We ran LDA on r²SCAN+rVV10 geometries on an unsupported (100) nanosheet comprising 6 cationic layers of m-HfO₂ (P21/c) (1 × (2 N replacing 3 O) per surface in a 27 Å² cell) (remark: not checked against measurements) and found that its surface formation energy (mean of both faces, relative to the crystal and free NH3 and H2O at 0 K) is 4.91 J/m^2, its relative energy ΔE with the bulk m-phase (P21/c) and isolated NH₃ and H₂O at 0 K as reference states is 1390.3 meV per cation, its total energy change from the clean film per replacement of 3 O by 2 N, with NH₃ uptake and H₂O release (exothermic if negative) is 4.887 eV and its magnitude of the vacuum-level step across the film is 0.10 eV.
We ran r²SCAN on r²SCAN+rVV10 geometries on a free-standing Hf₀.₅Zr₀.₅O₂ slab (parent phase: tetragonal P42/nmc, orientation: (110), cation layers: 6) (1 peroxo-type O adatom(s) per 26 Å² surface cell on each side, layer-by-layer Hf/Zr ordering, indices of the 3.6 × 3.6 × 5.2 Å bulk cell) (remark: not checked against measurements; it may have no barrier to the lower form; only metastable) and found that its surface formation energy (mean of both faces, relative to the crystal and free O2 at 0 K) is 1.84 J/m^2, its relative energy (references: bulk monoclinic P21/c and free O₂, 0 K) is 615.8 meV per cation, its ΔE per O added as peroxide (from bare film + O₂, ΔE < 0 favourable) is -0.133 eV and its magnitude of the vacuum-level step across the film is 0.08 eV.
When a polar o-phase (Pca21) ZrO₂ (011) film with 12 layers of metal ions and vacuum on both sides (P ∥ c, OH⁻(ads) on the P+ face and H⁺(ads) on the P− face, 1 of each per 38 Å² cell) is calculated with PBEsol on r²SCAN+rVV10 geometries (remark: not checked against measurements), the surface formation energy (mean of both faces, relative to the crystal and free H2O at 0 K) is 1.05 J/m^2, the relative energy (references: bulk monoclinic P21/c and free H₂O, 0 K) is 259.3 meV per cation and the E_rel of the parent crystal (reference: bulk monoclinic P21/c) is 52.3 meV per cation.